DFT results

tellurium–aluminum complex in a silicon layer of thickness 4 µm and dopant density 5×10¹⁴ cm⁻³ by drift-diffusion with capture rates from HSE06-corrected PBE levels and PBE couplings => decimal logarithm of the dark-current density Jd -21.5 A/cm²
Ca in 200 nm of Ga21In15N36, doped to 4e16 cm⁻³ by drift-diffusion with HSE06 levels and capture coefficients => decimal logarithm of the dark-current density Jd -25.6 A/cm²
Te–Sn in 15 µm of silicon, doped to 1e16 cm⁻³ by drift-diffusion with capture rates from HSE06-corrected PBE levels and PBE couplings => decimal logarithm of the dark-current density Jd -19.8 A/cm²
O impurity in 3-µm-thick silicon with a doping concentration of 3 × 10¹⁴ cm⁻³ by drift-diffusion with capture rates from HSE06-corrected PBE levels and PBE couplings => decimal logarithm of the dark-current density Jd -18.5 A/cm²